{"compound": "wurtzite GaN", "space_group": "P63mc", "system": "Ti on Ga's site, charge 0, spin 1/2, about Cs symmetry, nucleus: Ti with 4 N at 1.99 to 2.04 Å, part of the defect and with the most spin", "method": "r2SCAN on HSE06 geometries", "remark": "transition-metal guests' couplings missed their lab check; the orbital term is left out, and may be large; in a test radical the isotropic part was over 25% off the all-electron value", "⁴⁷Ti anisotropic hyperfine coupling b (A∥ = a + 2b) [MHz]": 14.4}
{"compound": "monoclinic (P21/c) HfO2 with Gd on 3.12% of the cation sites, Sc on 3.12% of the cation sites and compensating vacancies on 1.56% of the O sites", "system": "stress-free, one quasi-random Hf30GdScO63 cell", "method": "r2SCAN+rVV10", "lattice angle β [°]": 99.2, "cell volume per cation [Å3]": 34.45}